{"formula": "Bi3S4(001) surface", "sg": "No. 12", "case": "top layer a half layer of Bi, then S", "xc": "r²SCAN+rVV10", "mean surface energy [J/m²]": 0.32, "mean tensile surface stress averaged over directions [N/m]": 0.3}
{"formula": "M'-type gadolinium orthotantalate", "xc": "r²SCAN", "energy above hull [meV/atom]": 0.0, "cohesive energy [eV/atom]": 7.40, "density [g/cm³]": 8.81, "formation energy with spin-orbit coupling [eV/atom]": -3.509}
{"formula": "SnBaS3(011) surface", "sg": "No. 62", "case": "top layer Ba, then S", "xc": "r²SCAN+rVV10", "surface energy [J/m2]": 0.6}
{"formula": "Sr8N4S(311) surface", "sg": "No. 216", "case": "top layer a half layer of Sr, then Sr and Sr, from the bulk band edges", "xc": "HSE06", "ionization energy [eV]": 2.4}
{"formula": "Ba2AlNbO6", "sg": "Fm-3m", "case": "K on Ba's site, in the growth that favours it most", "xc": "r²SCAN with HSE06 band edges", "formation energy with Fermi level at valence band top (charge +1) [eV]": 1.98, "formation energy with Fermi level at valence band top (charge 0) [eV]": 2.04}
{"formula": "Bi2Ba4O9(10-2) surface", "sg": "No. 2", "case": "top layer O, then 2 O, from the bulk band edges", "xc": "HSE06", "electron affinity [eV]": 3.0}
{"formula": "CsCuS4", "sg": "P212121", "case": "N on S's site, site 4a at 0.15 0.36 0.85", "xc": "r²SCAN+rVV10 with HSE06 band edges", "transition level above valence band (+1/0) [eV]": 0.70, "transition level below conduction band (+1/0) [eV]": 2.15, "transition level above valence band (0/-1) [eV]": 1.64, "transition level below conduction band (0/-1) [eV]": 1.21}
{"formula": "alpha-magnesium dihydride(100) surface", "case": "top layer H, then Mg", "xc": "r²SCAN", "surface energy [J/m2]": 0.7}
{"formula": "high-temperature clinoenstatite (magnesium metasilicate)", "sg": "No. 15", "case": "Mg vacancy defect, 4e (0, 0.74, 0.25)", "xc": "HSE06", "transition level above valence band (+3/+2) [eV]": 0.47, "transition level below conduction band (+3/+2) [eV]": 6.11, "transition level above valence band (+2/+1) [eV]": 0.95, "transition level below conduction band (+2/+1) [eV]": 5.63, "transition level above valence band (+1/-1) [eV]": 1.28, "transition level below conduction band (+1/-1) [eV]": 5.31}
{"formula": "Sr6Pd2Au", "sg": "P-31m", "case": "(10-10) surface, ending in half a plane of Sr2Au over Sr2Pd", "xc": "r²SCAN", "outer atoms move out from slab middle (Sr) [Å]": -0.18, "outer atoms move out from slab middle (Au) [Å]": -0.14}
{"formula": "delafossite CuYO2", "sg": "No. 166", "case": "F dopant on an O site", "xc": "HSE06", "remark": "further charges may be stable", "transition level above valence band (+1/0) [eV]": 2.73, "transition level below conduction band (+1/0) [eV]": 1.19, "transition level above valence band (0/-1) [eV]": 2.84, "transition level below conduction band (0/-1) [eV]": 1.07}
{"formula": "AgMg2InSe4", "sg": "I-42m", "case": "Li on Mg's site", "xc": "r²SCAN+rVV10 with HSE06 band edges", "remark": "further charges may be stable", "transition level above valence band (0/-1) [eV]": 0.49, "transition level below conduction band (0/-1) [eV]": 1.72}
{"formula": "SrAu2S2", "sg": "I41/amd", "case": "P on S's site, in the growth that favours it most", "xc": "r²SCAN+rVV10 with HSE06 band edges", "formation energy with Fermi level at valence band top (charge +2) [eV]": 2.99, "formation energy with Fermi level at valence band top (charge +1) [eV]": 2.65, "formation energy with Fermi level at valence band top (charge 0) [eV]": 3.15, "formation energy with Fermi level at valence band top (charge -1) [eV]": 4.12}
{"formula": "InZr2C MAX phase(10-11) surface", "case": "top layer In, then Zr and C and, on the other side, top layer Zr, then C", "xc": "r²SCAN", "mean surface energy [J/m²]": 1.89, "mean tensile surface stress averaged over directions [N/m]": 1.7}
{"formula": "half-Heusler YPdBi", "sg": "F-43m", "case": "(100) surface, ending in YBi over Pd", "xc": "r²SCAN", "work function [eV]": 3.1}
{"formula": "cubic BaZrO3", "sg": "Pm-3m", "case": "interstitial Zr", "xc": "DD-RSH-CAM", "remark": "further charges may be stable", "transition level above valence band (+4/+2) [eV]": 4.45, "transition level below conduction band (+4/+2) [eV]": 1.36, "transition level above valence band (+2/0) [eV]": 4.84, "transition level below conduction band (+2/0) [eV]": 0.97, "transition level above valence band (0/-1) [eV]": 5.17, "transition level below conduction band (0/-1) [eV]": 0.64}
{"formula": "DyRbS2", "sg": "No. 166", "case": "N dopant on a S site", "xc": "r²SCAN+rVV10 with HSE06 band edges", "remark": "4f levels left out", "transition level above valence band (0/-1) [eV]": 0.83, "transition level below conduction band (0/-1) [eV]": 2.37}
{"formula": "perovskite calcium zirconium sulfide", "case": "native Ca interstitial", "xc": "r²SCAN with HSE06 band edges", "remark": "further charges may be stable", "transition level above valence band (+2/+1) [eV]": 2.01, "transition level below conduction band (+2/+1) [eV]": 0.01, "transition level above valence band (+1/0) [eV]": 2.02, "transition level below conduction band (+1/0) [eV]": 0.00}
{"formula": "Ag3RbS2", "sg": "No. 12", "case": "vanadium dopant on an Ag site, Wyckoff 4i, x = 0.4, y = 0, z = 0.35, growth conditions giving the defect its lowest formation energy", "xc": "r²SCAN with HSE06 band edges", "remark": "further charges may be stable", "formation energy with Fermi level at valence band top (charge +4) [eV]": 0.86, "formation energy with Fermi level at valence band top (charge +3) [eV]": 0.50, "formation energy with Fermi level at valence band top (charge +2) [eV]": 0.53}
{"formula": "Sr6SeS5", "sg": "No. 12", "case": "Sr vacancy defect, Wyckoff position 8j (0.25, 0.33, 0.75)", "xc": "r²SCAN+rVV10 with HSE06 band edges", "unpaired electrons (charge +2)": 0.00, "unpaired electrons (charge -1)": 1, "unpaired electrons (charge -2)": 0.00}
{"formula": "C49 TiSi2", "sg": "Cmcm", "case": "dilute In solute", "xc": "r²SCAN", "remark": "it replaces Si; with a chemical potential of -0.05 eV for the replaced atom", "heat of solution from its element [eV]": 1.15}
{"formula": "indium gallium zinc oxide (InGaZnO4)", "sg": "No. 10", "case": "Si dopant on a Ga site complexed with an O vacancy defect, ordered alloy", "xc": "PBE0", "binding energy (positive if they attract) (Si_Ga(+1) + v_O(+2) → Si_Ga–v_O(+3)) [eV]": -0.23, "binding energy (positive if they attract) (Si_Ga(+1) + v_O(0) → Si_Ga–v_O(+1)) [eV]": 0.32}
{"formula": "ordered In0.25Al0.75As", "sg": "No. 215", "case": "neutral In vacancy defect, indium chemical potential at its upper limit", "xc": "r²SCAN", "defect formation energy [eV]": 4.1}
{"formula": "GaxAl1−xSb (x = 0.489)", "sg": "No. 216", "case": "random solid solution", "xc": "HSE06", "calculated band gap [eV]": 1.4}
{"formula": "EuMoO4F", "sg": "P21/c", "case": "(010) surface, ending in O over O", "xc": "r²SCAN", "surface energy [J/m2]": 0.5}
{"formula": "TaSrF7", "sg": "No. 11", "case": "Li dopant on a Sr site", "xc": "r²SCAN with HSE06 band edges", "remark": "further charges may be stable", "emission width at 300 K (electron capture at charge 0) [eV]": 1.01}
{"formula": "PtNi3Si2(111) surface", "sg": "No. 99", "case": "top layer Si, then Pt", "xc": "r²SCAN", "work function [eV]": 5.1}
{"formula": "GaInS3", "sg": "No. 36", "case": "N dopant on a S site, Wyckoff position 4a (0, 0.28, 0.24)", "xc": "r²SCAN+rVV10 with HSE06 band edges", "unpaired electrons (charge +2)": 1, "unpaired electrons (charge +1)": 0.00, "unpaired electrons (charge 0)": 1, "unpaired electrons (charge -1)": 0.00}
{"formula": "calcium selenate (CaSeO4)", "sg": "No. 88", "case": "N dopant on an O site", "xc": "r²SCAN with HSE06 band edges", "remark": "further charges may be stable", "transition level above valence band (0/-1) [eV]": 2.88, "transition level below conduction band (0/-1) [eV]": 2.89}
{"formula": "Al2K3As3", "sg": "No. 11", "case": "Si dopant on an Al site", "xc": "r²SCAN+rVV10 with HSE06 band edges", "transition level above valence band (+1/0) [eV]": 1.53, "transition level below conduction band (+1/0) [eV]": 0.56, "transition level above valence band (0/-1) [eV]": 1.67, "transition level below conduction band (0/-1) [eV]": 0.42}
{"formula": "ZnSe", "case": "Br migration by the interstitial mechanism, zinc-blende, charge +1", "xc": "CCSD(T) embedded in RPA+", "remark": "this method missed its lab check", "migration barrier (in all three dimensions) [eV]": 0.68}
{"formula": "LiBa2ReN4", "sg": "P21/m", "case": "Tb on Li's site, in the growth that favours it most", "xc": "r²SCAN with HSE06 band edges", "remark": "further charges may be stable", "formation energy with Fermi level in mid gap [eV]": -0.08}